DFT results

bare monoclinic HfO2(-111), one impact of a neutral 50 eV Ar atom, incident at 30° from the normal, on a line that passes 0.55 Å from Hf 1.2 Å below the top and 1.68 Å from O 0.6 Å below the top, slab at 0 K, at the moment of the greatest force on the projectile by RPBE on r2SCAN geometries (remark: not checked against measurements; one trajectory, not a mean) → potential energy U, with U = 0 for the slab at rest and the projectile infinitely far away 37.85 eV
Si(100)-(2×1), with one Br on each dimer atom, one impact of a neutral 25 eV Br atom, incident along the normal, aimed at a point 0.1 Å from the highest Si atom, on a line that passes 0.77 Å from Br 2.1 Å above the top and 0.10 Å from Si at the top, slab at 0 K, at the moment of the greatest force on the projectile by PBEsol on r2SCAN geometries (remark: not checked against measurements; one trajectory, not a mean) → potential energy U, with U = 0 for the slab at rest and the projectile infinitely far away 9.35 eV
rearranged form of bare β-Si3N4(0001), one impact of a neutral 50 eV Ar atom, incident at 75° from the normal, on a line that passes 1.55 Å from N 0.5 Å below the top and 1.64 Å from Si 0.9 Å below the top, slab at 0 K, at the moment of the greatest force on the projectile by DFT-r2SCAN (remark: not checked against measurements; one trajectory, not a mean) → potential energy U, with U = 0 for the slab at rest and the projectile infinitely far away 5.07 eV